DFT results

Compound & Symmetry & Theory & Result \\
\hline
Ac$_3$N$_5$P & I4/mcm & DFT-r2SCAN & DOS at E$_F$ with SOC 0.34 per eV per atom \\
Zr-Ta-Mn compound Zr$_2$TaMn & P4mm & DFT-r2SCAN & DOS at E$_F$ with SOC 1.03 per eV per atom; cohesive energy E$_c$ including the spin-orbit interaction 5.40 eV/atom \\